With r²SCAN+rVV10, we obtain for an unsupported (112) nanosheet comprising 6 cationic layers of t-ZrO2 (P42/nmc) (Miller indices referred to a 3.6 × 3.6 × 5.2 Å cell, clean surface, symmetry-constrained) (remark: not checked against measurements; keeps its phase only while its symmetry is held) a layer-averaged cation Bader charge (cation layer 1 from the surface, mean of top and bottom) of 2.60 e, a layer-averaged cation Bader charge (cation layer 2 from the surface, mean of top and bottom) of 2.68 e and a layer-averaged cation Bader charge (cation layer 3 from the surface, mean of top and bottom) of 2.69 e.

With r²SCAN+rVV10, we obtain for an unsupported (-111) nanosheet comprising 8 cationic layers of m-Hf0.5Zr0.5O2 (P21/c) (alternating Hf and Zr planes, 4 O per surface per 44 Å² cell replaced by 2 F each) (remark: not checked against measurements) a cation Bader charge averaged over cation layer 1 (layer 1 at the face with the higher vacuum level) of 2.73 e, a cation Bader charge averaged over cation layer 2 (layer 1 at the face with the higher vacuum level) of 2.67 e, a cation Bader charge averaged over cation layer 3 (layer 1 at the face with the higher vacuum level) of 2.66 e, a cation Bader charge averaged over cation layer 4 (layer 1 at the face with the higher vacuum level) of 2.67 e, a cation Bader charge averaged over cation layer 5 (layer 1 at the face with the higher vacuum level) of 2.67 e and a cation Bader charge averaged over cation layer 6 (layer 1 at the face with the higher vacuum level) of 2.66 e.

With r²SCAN+rVV10, we obtain for an unsupported (111) nanosheet comprising 6 cationic layers of m-HfO2 (P21/c) (adsorbate-free) (remark: not checked against measurements) a layer-averaged cation Bader charge (cation layer 1 from the surface, mean of top and bottom) of 2.62 e, a layer-averaged cation Bader charge (cation layer 2 from the surface, mean of top and bottom) of 2.65 e and a layer-averaged cation Bader charge (cation layer 3 from the surface, mean of top and bottom) of 2.65 e.